First-principles data

formula, space group, method, result
triclinic NaNp2Cl8, P-1, r2SCAN+rVV10, energy above hull 44 meV/atom; cohesive energy 4.22 eV/atom; density 4.25 g/cm³; formation energy with spin-orbit coupling -2.250 eV/atom
monoclinic GeH3SCl3, Cm, r2SCAN+rVV10, electron mass (along b) 0.56 m_e; electron mass (normal to the bc plane) 0.64 m_e; electron mass (along c) 0.80 m_e
cubic BaPdGe, P213, r²SCAN, field gradient Vzz (Ba) -4.64 ×10²¹ V/m²; field gradient's asymmetry (Ba) 0.00; quadrupole coupling size (Ba) 26.5 MHz; highest NQR line (Ba) 13.2 MHz; field gradient Vzz (Pd) 10.4 ×10²¹ V/m²; field gradient's asymmetry (Pd) 0.00
cubic ScAgAuZn, F-43m, r²SCAN, states at the Fermi level per eV per atom of its element (Sc 3d) 1.16; states at the Fermi level per eV per atom of its element (Ag 4d) 0.061; states at the Fermi level per eV per atom of its element (Au 5d) 0.081; states at the Fermi level per eV per atom of its element (Zn 3d) 0.007